DFT results

According to HSE06, the (110) surface of ScAuCuGa (space group F-43m) (6.7 Å film) has a density of states within about 0.2 eV of the Fermi level of 0.361 states/eV per atom.
At the HSE12 level, a (111)-oriented film of chromium platinum boride Cr₂Pt₆B (approximately 14 Å thick, indexed in the ordered unit cell, with V on the outermost Cr sites) shows a computed band gap of 0.00 eV.
At the HSE12s+SOC level, Sr2LuBiO6 (space group P21/c) shows a computed band gap of 4.06 eV.
At the r2SCAN level, the (110) surface of Ti3Nb2Ru5 (space group P4/mmm) (4.3 Å film) (remark: doubtful) shows a density of states within about 0.2 eV of the Fermi level of 0.593 states/eV per atom.
According to PBEsol, a neutral As vacancy (site 2 of 2) in CdAs2 (space group Pna21) (24-atom cell) has a computed gap between filled and empty levels of 0.000 eV.
According to PBEsol, a neutral gadolinium antisite on the copper site in A-site-ordered perovskite GdMn₄Cu₃O₁₂ (periodic cell with 40 atoms) has a density of states within about 0.4 eV of the Fermi level of 0.355 states/eV per atom, a spin polarisation near the Fermi level of 11.34 %, a net spin moment of the cell of 40.1 μB and a largest spin moment on one atom of 6.896 μB.
According to PBEsol, the vanadium chromium boride V₂CrB₆ (space group P6/mmm, No. 191) (remark: without LO-TO splitting) has a top optical phonon of 1012 cm-1.
At the r2SCAN level, a neutral cobalt monovacancy in intermetallic Fe₄Co₄Ni₅ (space group I4/m, No. 87) (periodic cell with 26 atoms) shows a mean outward shift of the defect site's first shell of neighbours of -0.028 Å and a largest shift of a host atom of 0.108 Å.
At the r2SCAN level, a neutral oxygen monovacancy (site 3 of 4) in cesium lithium titanium oxide Cs₂Li₂TiO₄ (space group P1̄, No. 2) (periodic cell with 36 atoms) shows a mean outward shift of the defect site's first shell of neighbours of 0.140 Å and a largest shift of a host atom of 0.189 Å.
According to r2SCAN, Pb2TeSe (space group Pmma) has a volume of 32.5 Å³/atom.
At the PBEsol level, sulfur on the selenium site in niobium selenide Nb₅Se₄ (space group I4/m, No. 87) (substitution level 1/12) shows a density of states within about 0.4 eV of the Fermi level of 0.547 states/eV per atom.
According to r2SCAN-L, MoRh4 (space group I4/m) (remark: doubtful: it includes the strain energy of another functional's geometry) has an energy of formation of -0.12 eV/atom.
At the HSE06 level, a (110)-oriented surface of intermetallic HfZr₅Ru₄ (space group P4/mmm, No. 123) (6.9-Å-thick slab) shows a density of states within about 0.2 eV of the Fermi level of 0.645 states/eV per atom.
At the TM level, MgCd₃SeSTe₂ (space group Cm, No. 8) shows an energy of formation of -0.61 eV/atom.
According to r2SCAN, intermetallic LaCuAu₂ (space group Cmcm, No. 63) has an energy of formation of -0.55 eV/atom.
According to PBEsol, a (111)-oriented surface of cesium neptunium bromide Cs₂NpBr₆ (space group Fm3̄m, No. 225) (6.3-Å-thick slab) has a largest spin moment on one atom of 2.965 μB.
At the BEEF-vdW level, a (110)-oriented surface of Cs₂TaF₂Br₄ (space group C2/m, No. 12) (12.2-Å-thick slab) shows a work function of 3.64 eV.
At the r2SCAN level, a neutral chromium monovacancy in niobium tungsten chromium carbide Nb₂WCrC₂ (space group P4mm, No. 99) (24-atom supercell, elemental reference states) shows a defect formation energy of 2.38 eV.
At the PBEsol level, intermetallic MnCu₃Al₆ (space group P3m1, No. 156) (remark: without LO-TO splitting) shows a top optical phonon of 369 cm-1.
According to PBEsol, Pd substituting for Cu in BaNiCu2 (space group R-3m) (1 in 16) has a density of states within about 0.4 eV of the Fermi level of 0.616 states/eV per atom.
At the PBEsol level, La₄Pt₂Pd₂AsP₃ (space group Imm2, No. 44) shows a density of states within about 0.4 eV of the Fermi level of 0.399 states/eV per atom and an energy of mixing from La2PtPdP2 and La2PtPdAs2 in the P-6m2 structure of 5.116 meV/atom.
At the TM level, a neutral Sr vacancy in SrPt4Ge2 (space group P42/mnm) (28-atom cell) shows a density of states within about 0.4 eV of the Fermi level of 0.395 states/eV per atom.
At the mTASK level, a sheet of CdBr2 (space group P63mc) (2 layers) shows a mean electron mass of 0.50 m_e.
According to r2SCAN+D3(BJ), a (110)-oriented surface of hafnium titanium nitride Hf₄TiN₅ (space group I4/m, No. 87) (10.0-Å-thick slab) has a computed band gap of 0.00 eV.
At the r2SCAN level, a (100)-oriented surface of intermetallic MoRh₂ (space group Pnma, No. 62) (4.7-Å-thick slab) shows a surface energy of 2.65 J/m2.
According to PET-OMat-S (machine-learned potential), intermetallic Cs₂In₃ (space group I4/mmm, No. 139) has an energy of formation of -0.15 eV/atom.
According to r2SCAN, a neutral zirconium monovacancy in intermetallic Zr₂MoCu (space group Fm3̄m, No. 225) (periodic cell with 32 atoms) has a density of states within about 0.4 eV of the Fermi level of 0.718 states/eV per atom.
According to r2SCAN, intermetallic ZrPtZn (space group P6̄2m, No. 189) has an energy of formation of -0.90 eV/atom.
According to r2SCAN, a neutral palladium antisite on the silicon site in palladium silicide Pd₂Si (space group P4/nmm, No. 129) (periodic cell with 24 atoms) has a density of states within about 0.4 eV of the Fermi level of 0.379 states/eV per atom.
At the vdW-DF-cx level, lanthanum on the strontium site in intermetallic SrPt₂In₂ (space group P2₁/m, No. 11) (with 25% lanthanum) shows a density of states within about 0.4 eV of the Fermi level of 0.490 states/eV per atom.
According to PBEsol, a (010)-oriented surface of intermetallic ZrGa₂ (space group Cmmm, No. 65) (6.4-Å-thick slab) (remark: doubtful) has a work function of 4.08 eV.
According to OFR2, a (100) film of CaAu2Si2 (about 11 Å thick, with Ag for the outermost Au) has a computed band gap of 0.00 eV.